Calculated properties

- low-cristobalite SiO2 (101) facet terminated by single silanols at 4.9/nm², surface O atom (bonded to Si, and to Hf of the adsorbate; 0.4 Å below the adsorbate-free surface's top heavy atom) beside the adsorbed product of the step O-Hf(NEtMe)2(OH)* + H2O → O-Hf(NEtMe)(OH)2* + HNEtMe (earlier: Hf(NEtMe)4 binds at O-H and loses NEtMe as HNEtMe, then H2O replaces the grafted group's NEtMe with OH, releasing HNEtMe), θ = 0.61 nm⁻²: r2SCAN+rVV10 (remark: the product may have lower forms) interatomic distance between bonded O and Si atoms 1.60 angstrom, oxygen–hafnium bond distance to the adsorbate 1.95 angstrom